Compound	Space group	Case	Functional	Result	measured
(111) rock-salt VH surface	-	-	r2SCAN meta-GGA	work function φ 4.57 eV	-
BaSnNbN3	P21/c	-	r2SCAN meta-GGA	density 5.69 g/cm3; formation energy ΔEcp relative to the most competing phases 35 meV/atom; cohesive energy of the solid 5.20 eV atom⁻¹	-
Au3BO4	C2	-	r2SCAN meta-GGA	formation energy per atom -0.77 eV atom⁻¹	-
Fe10NdSi2	Immm	-	r2SCAN meta-GGA	atomic volume 13.2 Å³/atom	-
GaCuSe2	P-4m2	-	AFQMC on cohesion (with the RPA's size correction)	cohesive energy from auxiliary-field quantum Monte Carlo 3.54 eV atom⁻¹; relative correlation contribution to the cohesive energy 47 %	GaCuSe2 (I-42d): cohesive energy = 3.456 eV per atom (mass spectrometry)
SiB5C	C2/m	-	r2SCAN meta-GGA	density 2.54 g/cm3; formation energy ΔEcp relative to the most competing phases 107 meV/atom; cohesive energy of the solid 6.18 eV atom⁻¹	-
Ti2CrGa5	P4/mmm	double counting: fixed, bands: pbesol, kelvin: 600	PBEsol+DMFT at 600 K with a fixed double counting	spectral weight on magnetic ions normalised to the total at the poorer edge of the DMFT energy gap, assigned 0 if there is no gap or a broad band sets it 0.00 %	-
Pt5Ni3Co8	P4/mmm	-	r2SCAN meta-GGA	density 13.58 g/cm3; formation energy ΔEcp relative to the most competing phases 29 meV/atom; cohesive energy of the solid 5.10 eV atom⁻¹; total DOS at the Fermi energy 0.69 per eV per atom	-